Simulation summary

Crystal, Case, Functional, Remark, Result
freestanding (1̄11)-oriented monoclinic HfO₂ (P21/c) thin film with a thickness of 8 cation layers, "4 O per face in a 44 Å² surface unit cell, each replaced with 2 F", r2SCAN+rVV10, not checked against measurements, "change from the bulk in the spacing between cation layers 1 and 2 (counted from the surface, mean of both faces) 5.5 %; change from the bulk in the spacing between cation layers 2 and 3 (counted from the surface, mean of both faces) 0.0 %; change from the bulk in the spacing between cation layers 3 and 4 (counted from the surface, mean of both faces) 0.1 %; change from the bulk in the spacing between cation layers 4 and 5 (counted from the surface, mean of both faces) 0.0 %"
Pca2_1 ZrO₂ (101) slab in vacuum (8 cation layers), "polar c axis, F⁻ adsorption on the positive face and F-for-O substitution on the negative face, 1 of each per 37 Å² surface cell", r2SCAN+rVV10, not checked against measurements, change from the bulk in the spacing between cation layers 1 and 2 (counted from the polarization's positive face) -8.5 %; change from the bulk in the spacing between cation layers 2 and 3 (counted from the polarization's positive face) 0.4 %; change from the bulk in the spacing between cation layers 3 and 4 (counted from the polarization's positive face) 0.1 %; change from the bulk in the spacing between cation layers 4 and 5 (counted from the polarization's positive face) 0.4 %; change from the bulk in the spacing between cation layers 5 and 6 (counted from the polarization's positive face) -2.0 %; change from the bulk in the spacing between cation layers 6 and 7 (counted from the polarization's positive face) 5.7 %